Simulation summary

| Crystal | Space group | Functional | Formation energy [eV per atom] |
|---|---|---|---|
| Y<sub>3</sub>Co<sub>13</sub>B<sub>2</sub> | P6/mmm | r2SCAN | -0.16 |
| C16H18N2O9 | P1 | r2SCAN+rVV10 | -0.52 |
| KHf<sub>2</sub>S<sub>4</sub> | P2/m | r2SCAN+rVV10 | -1.82 |
| Pt<sub>3</sub>Ag<sub>2</sub> | Cm | r2SCAN | -0.02 |
| Na<sub>3</sub>Tm<sub>2</sub>ScSe<sub>6</sub> | C2/m | r2SCAN | -1.94 |
| Zr<sub>2</sub>Pd<sub>3</sub> | Cmcm | r2SCAN | -0.74 |
| Nb<sub>10</sub>Sn<sub>7</sub> | P-31m | r2SCAN | -0.12 |
| FePd<sub>2</sub>Pt<sub>5</sub> | I4/mmm | r2SCAN | -0.19 |
| MgTiPd<sub>14</sub> | P4/mmm | r2SCAN | -0.31 |
| AuGe2S2 | C2/m | r2SCAN+rVV10 | -0.19 |
| KLi2Sb3S6 | C2/m | r2SCAN | -0.75 |
| Zr<sub>2</sub>NbPt | P4/mmm | r2SCAN | -0.53 |
| Sr<sub>3</sub>MgIn | Cmcm | r2SCAN | -0.26 |
| Tl<sub>3</sub>PaV<sub>2</sub>S<sub>6</sub> | C2/m | r2SCAN | -1.17 |
| NaLi<sub>3</sub>CoTeO<sub>6</sub> | C2 | r2SCAN+U | -1.83 |
| C<sub>26</sub>H<sub>42</sub>N<sub>4</sub> | P-1 | r2SCAN+rVV10 | -0.08 |
| Pt<sub>4</sub>GeSi<sub>3</sub> | Pm | r2SCAN | -0.63 |
| Sc<sub>3</sub>AsTe | P2<sub>1</sub>/m | r2SCAN | -1.17 |
| KUBS<sub>4</sub> | P2<sub>1</sub>/m | r2SCAN | -1.36 |
| V<sub>2</sub>SbO<sub>6</sub> | P4<sub>2</sub>nm | r2SCAN+U | -2.22 |
| Sr<sub>2</sub>Al<sub>3</sub> | Fdd2 | r2SCAN | -0.23 |
| K<sub>6</sub>U<sub>5</sub>V<sub>2</sub>O<sub>23</sub> | P2<sub>1</sub>/c | r2SCAN | -2.98 |
| Na4UMo4O16 | I41/a | r2SCAN+U | -2.30 |
| Ni<sub>2</sub>Sn<sub>2</sub>Sb | P2<sub>1</sub>/m | r2SCAN | -0.06 |
| Zn<sub>2</sub>P<sub>2</sub>S<sub>7</sub> | C2 | r2SCAN | -0.50 |
| Ac2CuUS6 | C2/m | r2SCAN | -1.83 |
| Ti<sub>2</sub>RuZn | P4/mmm | r2SCAN | -0.48 |
| Cu<sub>2</sub>Fe<sub>5</sub>(PO<sub>4</sub>)<sub>6</sub> | P-1 | r2SCAN+U | -2.11 |
| Ru<sub>6</sub>Ga<sub>5</sub>Sb | Immm | r2SCAN | -0.28 |
| SrY2Ge2 | P4/mbm | r2SCAN | -0.68 |
| Y<sub>4</sub>TeS<sub>3</sub> | P6<sub>3</sub>/mmc | r2SCAN | -2.10 |
| YMg<sub>2</sub>Au<sub>2</sub>Zn<sub>2</sub> | R-3m | r2SCAN | -0.53 |